DFT results

When As1 Ba1 Sb1 (P2₁/m, monoclinic) is calculated with HSE06 hybrid DFT (remark: doubtful), the DOS near EF (about ±0.2 eV) is 0.243 states/eV per atom. When Al3 Cu1 Ir4 (P4/mmm, tetragonal) is calculated with r2SCAN meta-GGA, the DOS near EF (about ±0.2 eV) is 0.303 states/eV per atom. We ran HSE06 hybrid DFT on Re2 V1 (I4/mmm, tetragonal) and found that its DOS near EF (about ±0.2 eV) is 0.499 states/eV per atom and its average Fermi velocity is 7.383 10⁵ m/s. We ran WC on alpha-titanium (P6₃/mmc, hexagonal) (under +1.5% shear between [112̄0] and [11̄00]) and found that its DOS near EF (about ±0.2 eV) is 1.173 states/eV per atom and its average Fermi velocity is 2.628 10⁵ m/s.